crystal; space group; method; electron effective mass m* [m_e]
Ca1 La3 O8 V1; Cmcm, No. 63; DFT-r2SCAN; 5.40